Task: estimate the r²SCAN result for AlTa<sub>3</sub>N<sub>4</sub>(110) [Pm-3m] (remark: perhaps lowered by a distortion).
Answer: E<sub>surf</sub> 0.42 J m-2

Task: estimate the r²SCAN result for NdZn<sub>3</sub>V<sub>4</sub>O<sub>12</sub>(310) [Im-3].
Answer: E<sub>surf</sub> 1.28 J m-2

Task: estimate the r²SCAN result for Rb<sub>8</sub>Na<sub>16</sub>NbSb<sub>7</sub>Se<sub>32</sub>(112) [I-42m] (remark: perhaps lowered by a distortion).
Answer: E<sub>surf</sub> 0.31 J m-2

Q: What does r²SCAN give for Nb<sub>12</sub>InSn<sub>3</sub>(010) [Pmmm]?
A: The E<sub>surf</sub> is 2.04 J m-2.

Task: estimate the r2SCAN+rVV10 result for Zr<sub>2</sub>Ag(001) [I4/mmm].
Answer: E<sub>surf</sub> 1.60 J m-2

Task: estimate the r²SCAN result for Pb<sub>3</sub>O<sub>4</sub>(210) [Pbam].
Answer: E<sub>surf</sub> 0.29 J m-2

Task: estimate the r²SCAN result for Ag<sub>8</sub>Hg<sub>4</sub>NiGe<sub>3</sub>O<sub>16</sub>(011) [P1] (remark: may be polar).
Answer: E<sub>surf</sub> 0.47 J m-2

Q: What does r²SCAN give for V<sub>5</sub>GeSi<sub>2</sub>(111) [Fmmm]?
A: The E<sub>surf</sub> is 2.19 J m-2.

Q: What does r²SCAN give for Rh<sub>2</sub>Hg<sub>2</sub>B(021) [Cmcm]?
A: The E<sub>surf</sub> is 0.65 J m-2.

Task: estimate the r²SCAN result for La<sub>3</sub>Ni<sub>2</sub>B<sub>2</sub>N<sub>3</sub>(112) [I4/mmm] (ISPIN = 1).
Answer: E<sub>surf</sub> 0.98 J m-2

Task: estimate the r²SCAN result for the (10-10) surface of Bi6WO12 [R-3].
Answer: E<sub>surf</sub> 0.29 J m-2

Task: estimate the r²SCAN result for the (110) surface of CoIn4 [P4/mmm] (no spin) (remark: perhaps lowered by a distortion).
Answer: E<sub>surf</sub> 0.90 J m-2

Q: What does r²SCAN give for Fe<sub>5</sub>Al<sub>4</sub>(301) [I4/mmm]?
A: The E<sub>surf</sub> is 1.70 J m-2.

Task: estimate the r²SCAN result for Ga<sub>2</sub>Sn<sub>2</sub>O<sub>7</sub>(11-2) [C2/c].
Answer: E<sub>surf</sub> 1.03 J m-2

Q: What does r2SCAN+rVV10 give for SrMg(210) [Pm-3m]?
A: The E<sub>surf</sub> is 0.67 J m-2.

Task: estimate the PBEsol result for Pd<sub>2</sub>Ag<sub>2</sub>Al(107) [I4/mmm].
Answer: E<sub>surf</sub> 1.41 J m-2

Q: What does r²SCAN give for LaNiGe<sub>2</sub>(110) [Cmcm] (ISPIN = 1)?
A: The E<sub>surf</sub> is 1.18 J m-2.

Task: estimate the r²SCAN result for Li<sub>2</sub>Ag<sub>6</sub>Al(111) [P4<sub>2</sub>/mnm].
Answer: E<sub>surf</sub> 0.99 J m-2

Task: estimate the r²SCAN result for Rh<sub>2</sub>Bi<sub>3</sub>(0001) [P6<sub>3</sub>/mmc].
Answer: E<sub>surf</sub> 0.48 J m-2

Task: estimate the r²SCAN result for NiFeV<sub>4</sub>O<sub>12</sub>(110) [C2].
Answer: E<sub>surf</sub> 0.40 J m-2

Q: What does r²SCAN give for Ge<sub>4</sub>Te<sub>3</sub>S(100) [Pmn2<sub>1</sub>]?
A: The E<sub>surf</sub> is 0.15 J m-2.

Q: What does PBEsol give for TaTe<sub>4</sub>(100) [P4/mcc]?
A: The E<sub>surf</sub> is 0.15 J m-2.

Task: estimate the r²SCAN result for KPtGe<sub>2</sub>(110) [Cmcm].
Answer: E<sub>surf</sub> 0.38 J m-2

Q: What does r2SCAN+rVV10 give for Ga<sub>2</sub>GeI<sub>8</sub>(110) [C2/m]?
A: The E<sub>surf</sub> is 0.10 J m-2.

Q: What does r²SCAN give for Ca<sub>4</sub>Hg<sub>3</sub>Sb(114) [I4/mmm]?
A: The E<sub>surf</sub> is 0.64 J m-2.

Task: estimate the r²SCAN result for Ru<sub>5</sub>Ir(0001) [P-62m].
Answer: E<sub>surf</sub> 2.84 J m-2

Q: What does r²SCAN give for La<sub>3</sub>Ni<sub>3</sub>Si<sub>7</sub>(115) [Amm2] (ISPIN = 1)?
A: The E<sub>surf</sub> is 1.23 J m-2.

Q: What does r²SCAN give for the (11-20) surface of Zr6FeGa2 [P-62m]?
A: The E<sub>surf</sub> is 1.65 J m-2.

Q: What does r²SCAN give for Tl<sub>2</sub>PbZrS<sub>4</sub>(20-1) [C2/c]?
A: The E<sub>surf</sub> is 0.28 J m-2.

Q: What does r2SCAN+rVV10 give for the (110) surface of BaSn2P2 [P42mc] (remark: may be polar)?
A: The E<sub>surf</sub> is 0.65 J m-2.

Task: estimate the r²SCAN result for Fe<sub>13</sub>Ge<sub>2</sub>(40-1) [C2/m].
Answer: E<sub>surf</sub> 2.30 J m-2

Q: What does LDA give for Ca<sub>2</sub>InN(021) [Cmcm]?
A: The E<sub>surf</sub> is 0.88 J m-2.